Computed values

GeBr2⁻ formation by electron attachment to gas-phase GeFBr2 with loss of a neutral fluorine atom by B2GP-PLYP-D3(BJ)//ωB97X-D3(BJ) (remark: not checked against measurements) => thermochemical threshold energy at 0 K 1.65 eV
aqueous equilibrium [TiO(H2O)5]²⁺ + HSO4⁻ + H⁺ ⇌ [Ti(SO4)(H2O)5]²⁺ + H2O, ligand, in any protonation state: sulfate by ωB97M-V/SMD//B3LYP-D4 with 12 explicit outer waters (remark: not checked against measurements, and ωB97M-V/SMD's mean absolute error on binding constants is 1.8 log units; a species may have a lower form) => log10 of the equilibrium constant at 25 °C -5.5, standard Gibbs energy of reaction at 25 °C 31.4 kJ/mol
the gas-phase dissociative ionization e⁻ + InEt2Cl → InEt2 + Cl⁺ + 2 e⁻ by CCSD(T)//ωB97X-D3(BJ) (remark: not checked against measurements) => thermochemical threshold energy at 0 K 17.25 eV
near-interface Si dangling bond with three O neighbours in SiO2/Si(001) (model 3), 3.6 Å into the amorphous SiO2 from interface 2, total charge 0, reaction: Si• + NH3 → Si-NH2 + H by r²SCAN + transition-state theory with a kT/h prefactor (remark: one path at one site in one model; the bonds that change differ from those named; the products have a lower arrangement; not checked against measurements) => log10 of the zero-point-corrected reverse rate per second (at 125 °C) 9.4, log10 of the zero-point-corrected reverse rate per second (at 400 °C) 11.1
amorphous In-Zn oxide (In:Zn = 5:1), In atom (bonded to 6 O; 2.57 Å from the defect) at an O vacancy holding two H (charge +2; as one H on metal and a hydroxyl; the missing O was bonded to 3 In; nearest metals In at 2.1 Å, In at 2.1 Å, In at 2.3 Å, In at 3.4 Å and In at 3.6 Å) by LAK on r²SCAN geometries (remark: such values missed their lab check, which had only other elements; a learned potential made the glass; includes a lasting rearrangement of the glass; the sign means little, as η is near 1) => quadrupole coupling C_Q of ¹¹⁵In -167 MHz
amorphous In-Ga-Zn oxide (In:Ga:Zn = 1:1:2), O atom (of a hydroxyl; neighbours Zn at 1.96 Å (which has 4 O), In at 2.13 Å (5 O); H at 0.979 Å; 0.98 Å from the defect) at interstitial H (charge +1; as a hydroxyl; nearest metals Zn at 2.3 Å, In at 2.5 Å, Zn at 2.6 Å, In at 2.7 Å and Zn at 3.2 Å), 1 eV broadening, energy scale calibrated to ZnO's measured peak by LAK with a full core hole on r²SCAN geometries (remark: such values missed their lab check; a learned potential made the glass) => onset of the O K-edge absorption (where the cross-section reaches 0.25 Mb) 533.15 eV, centroid of the O K-edge absorption (over 528 to 548 eV) 539.35 eV, peak energy of the O K-edge absorption (the only peak) 538.1 eV
the transition state of the gas-phase oxidative addition Ru(acac)2(CO) + HCl → RuH(acac)2Cl(CO), singlet path; acac: acetylacetonate by ωB97X-D3(BJ) => Cl-H distance (breaking bond) 2.86 Å, Cl-H Mayer bond order (breaking bond) 0.00, Ru-Cl distance (forming bond) 2.34 Å, Ru-Cl Mayer bond order (forming bond) 1.00, Ru-H distance (forming bond) 1.62 Å, Ru-H Mayer bond order (forming bond) 0.59
uncovered (110) face of tungsten, surface W atom (bonded to 10 W, and to N of the adsorbate; 0.1 Å above the adsorbate-free surface's top heavy atom; one of 2 alike) beside reacted Hf(NMe2)4 (split into C8H23HfN4 (on W) and H (on W)), adsorbate coverage of 0.88 per nm² by r²SCAN on r²SCAN+rVV10 geometries (remark: other products may be lower) => Bader charge of W (ground state) 0.14 e, Bader charge of W (with the core hole, counting its charge) -0.48 e, range of the initial-state W 4f7/2 shifts over the like atoms (highest less lowest) 0.12 eV
gas-phase abstraction Pt(CH3)2(cod) + CH3 → Pt(cyclo[CH2CH2CHCHCH2CHCHCH])(CH3)2 + CH4, cod: 1,5-cyclooctadiene by PBE0-D3(BJ)//ωB97X-D3(BJ) (remark: the same calculation in ωB97M-V missed its lab check on transition metals' reaction enthalpies) => reaction enthalpy at 298 K -68.0 kJ/mol
amorphous WO3 with 4.1 OH/nm² (model of the native oxide on W), reaction O-H* + MoOF4 → O-MoOF3* + HF, at a gas pressure of 10 Pa, in a 1.46 nm² simulation cell by transition-state theory on optB88-vdW//r²SCAN+rVV10 (remark: r2SCAN+rVV10 missed its lab check on sticking probabilities; an unconfirmed saddle; one patch of a glass that a learned potential made; with estimated vibrations) => Arrhenius activation energy of the reaction from the adsorbed state (250 °C) 0.32 eV, log10 of the rate constant of the reaction from the adsorbed state in s⁻¹ (250 °C) 10.0, log10 of the reaction probability per collision (250 °C) -0.2
AlAuLu (P-62m, #189), crystal structure from r2SCAN by LAK => mean Fermi velocity 5.75 ×10⁵ m/s
the reaction Al(N(CH3)2)F* → AlF* + N(CH3)2* on Al/Rh-terminated RhAl(110) by harmonic transition-state theory on optB88-vdW//rev-vdW-DF2 (remark: the same calculation in rev-vdW-DF2 missed its lab check on barriers) => log10 of the forward rate constant in s⁻¹ (200 °C) 5.2, log10 of the forward rate constant in s⁻¹ (300 °C) 6.5, log10 of the forward rate constant in s⁻¹ (400 °C) 7.4, log10 of the backward rate constant in s⁻¹ (300 °C, per site at unit coverages) 10.8